Calculated properties

Calculations on Na2SrSe2 [P-3m1] with RPA@r2SCAN yield a formation energy of -1.7 eV/atom.